compound	symmetry	case	theory	effective mass of electrons [m0]
Al₂Ga₂MgO₈Zn	#44	biaxial ε∥ = -1.5%, (001) plane	DFT (r2SCAN)	0.33